[r2SCAN+rVV10] CaScLiS3 (C2/m): average volume per atom = 19 A^3/atom
[PBEsol] Sc3TaO7 (C222_1): density ρ = 5.612 g/cc, ⟨d_NN⟩ = 2.011 Å, lattice parameter a = 7.197 Å, lattice parameter b = 9.976 Å, lattice constant c = 7.052 Å, average distance from the Sc site to the atoms in its nearest-neighbour shell = 2.263 Å
[PBEsol] In2Al2P3As (R3m), +3% biaxial strain in the (0001) plane, other dimensions held: frequency of the lowest Γ-point optical mode (negative values denote imaginary frequencies) = 42.66 1/cm
[r²SCAN] TiTaMo2 (F-43m): formation energy = -0.1 eV per atom
[PBEsol+D3(BJ)+SOC] Ca6SnPbNF (F-43m): calculated energy band gap = 0.0 eV
[MACE-MPA-0 (machine-learned potential)] Sn3GeSi10 (R3m): formation energy = 0.1 eV per atom
[PBEsol] TiMo5Sb2 (P-4m2): N(E) within ~0.2 eV of E_F = 0.556 states/eV per atom, arithmetic mean of the Voigt and Reuss shear moduli = 108.0 GPa, Young's modulus (Voigt–Reuss–Hill average) = 279.2 GPa, elastic modulus C11 = 403.0 GPa, elastic modulus C12 = 133.3 GPa, elastic modulus C13 = 137.8 GPa
[r²SCAN] Zn2TiSnO6 (R3): frequency of the lowest Γ-point optical mode (negative values denote imaginary frequencies) = 99.56 1/cm
[PBEsol] TiFe4S4 (I4/m): N(E) within ~0.4 eV of E_F = 0.829 states/eV per atom, spin polarization near the Fermi level = -21.04 %, elastic modulus C11 = 116.9 GPa, elastic modulus C12 = 121.1 GPa, elastic modulus C13 = 87.84 GPa, elastic modulus C33 = 240.5 GPa
[PBEsol] Si2N2O (Cmc2_1), [001] axis strained uniaxially by -1%: calculated energy band gap = 5.0 eV
[LDA] In2GaP3 (I-4m2), biaxially strained by -2.25% in the (001) plane, cell otherwise fixed: calculated energy band gap = 1.0 eV
[PBEsol] BaSi2 (I41/amd): phonon-limited in-plane resistivity ρ_ab at 300 K = 43.17 uOhm cm, phonon resistivity ρ_ph parallel to c at T = 300 K = 75.74 uOhm cm, electron-phonon mass enhancement parameter λ = 0.413, electron mean free path λ (300 K) = 6.122 nm
[LDA] zinc-blende BeSe (F-43m), +1.5% biaxial strain in the (001) plane: calculated energy band gap = 2.2 eV [measured: unstrained BeSe (F-43m): band gap = 4.0 eV]
[PBEsol] Ti4AuSnC2 (P-6m2) (remark: doubtful): electron-phonon mass enhancement parameter λ = 0.636
[r²SCAN] ZnNi4AlP (P4/mmm): formation energy = -0.4 eV per atom
[HSE06] δ-Al3Ni2 (P-3m1), -3% uniaxial strain along [11-20], other dimensions held: calculated energy band gap = 0.0 eV
[MACE-MPA-0 (machine-learned potential)] Ca4AsSbO (I4mm): frequency of the lowest Γ-point optical mode (negative values denote imaginary frequencies) = 77.34 1/cm
[HLE17] CsKSeS (P3m1): calculated energy band gap = 2.0 eV
[r²SCAN] Cu2Ag (Cmcm): bulk resistivity at room temperature = 3 uOhm cm
[r²SCAN] AgSnGaF6 (P312), under an applied pressure of 20 GPa: calculated energy band gap = 2.2 eV
[r2SCAN+D3(BJ)] α-GaTe, +4.5% strain along [010], no Poisson relaxation: frequency of the lowest Γ-point optical mode (negative values denote imaginary frequencies) = 39.98 1/cm
[r2SCAN+D3(BJ)-ATM] YNbO4 (F-43m): m_e* = 0.94 m_e
[HSE06] Hf2W (C2/m): average volume per atom = 20 A^3/atom
[HSE06] TaP2 (C2/m): frequency of the lowest Γ-point optical mode (negative values denote imaginary frequencies) = 150.0 1/cm